Computed values

compound & case & functional & remark & result \\
\hline
single gas-phase pair of neutral Ni and Cd atoms & lowest electronic state found, relative to the separate atoms & scalar-relativistic Hartree-Fock & not checked against measurements & interatomic potential energy U(r) at r = 0.7 Å 612.2 eV; interatomic potential energy U(r) at r = 0.8 Å 371.5 eV; interatomic potential energy U(r) at r = 0.9 Å 236.0 eV; interatomic potential energy U(r) at r = 1 Å 152.7 eV; interatomic potential energy U(r) at r = 1.1 Å 99.96 eV; interatomic potential energy U(r) at r = 1.2 Å 66.36 eV \\
gaseous PtF4 & name: platinum tetrafluoride & CCSD(T)//ωB97X-D3(BJ) & not checked against measurements; a large triples correction & IE_v 12.81 eV \\
clean Si(111) 2×2 surface with Si adatoms & reaction Si2H6(g) → SiH3* + SiH3* (dissociative adsorption; SiH3 goes to the Si adatom and SiH3 to the Si rest atom) at an adatom and the nearest rest atom (bare Si and bare Si), 1.54 nm² cell & HSE06-D3(BJ)//r²SCAN+rVV10 & r2SCAN+rVV10 missed its lab check on barriers & activation barrier relative to the adsorbed state 0.48 eV; relative energy of the transition state (zero = separated reactants) -0.06 eV; barrier for the reverse reaction 2.38 eV; energetic span of the reaction path (largest rise from any state to a later one) 0.48 eV \\
gaseous Ga(allyl)Me⁻ & singlet, anion of: (allyl)(methyl)gallium & ωB97X-D3(BJ) & - & ZPVE 2.796 eV \\